Computed values

amorphous SiO2 with 4.1 Si-CH3 per nm², band of the rock of CH3 bonded to Si (the lower in wavenumber of 2 such; 2 modes per cell), 1.5 nm² cell / r2SCAN+rVV10 (remark: such values missed their lab check in r2SCAN+rVV10; one small patch, and a learned potential made the glass) / harmonic wavenumber of the band's lowest mode 703 cm-1 / harmonic wavenumber of the band's highest mode 737 cm-1
otherwise H-terminated Si(001)-2×1, band of the antisymmetric deformation of GeH3 bonded to Ge (4 modes per cell) at the reacting site after the step Ge2H6(g) → GeH3* + GeH3* (at the two atoms of one dimer (bare Ge and bare Ge)), 2.4 nm² cell / r2SCAN+rVV10 (remark: the product may have lower forms) / harmonic wavenumber of the band's lowest mode 873 cm-1 / harmonic wavenumber of the band's highest mode 877 cm-1